According to RPBE, a single Co adatom on the Cu_0.75Cr_0.25 top layer of Cu(111) (remark: not checked against measurements; functionals disagree on its spin; the added element's arrangement is assumed) has an adatom migration barrier for hopping in the most favourable direction of 0.164 eV. According to r²SCAN+rVV10, a single Zr adatom on the Al(100) surface (remark: this method missed its lab check on barriers) has an adatom migration barrier for hopping in the most favourable direction of 0.745 eV and an Ea for exchange with a surface atom of 0.315 eV. At the PBEsol level, a lone Pt adatom on 3% biaxially compressed Mo(110) (remark: not checked against measurements) shows an adatom migration barrier for hopping in the most favourable direction of 0.596 eV. At the PBEsol level, single-atom Pb on monolayer h-BN (remark: the same calculation in r2SCAN+rVV10 missed its lab check on barriers) shows an adatom migration barrier for hopping in the most favourable direction of 0.217 eV. According to PBEsol, a single H adatom on the Nb(110) surface (remark: the same calculation in r2SCAN+rVV10 missed its lab check on barriers) has an adatom migration barrier for hopping in the most favourable direction of 0.291 eV. According to r²SCAN+rVV10, a S adatom on bare ZrN(100) (remark: this method missed its lab check on barriers; the program warned about an electronic state) has an adatom migration barrier for hopping in the most favourable direction of 0.225 eV. At the rev-vdW-DF2 level, a B adatom on bare NiAl(110) (remark: the same calculation in r2SCAN+rVV10 missed its lab check on barriers) shows an adatom migration barrier for hopping in the most favourable direction of 1.423 eV.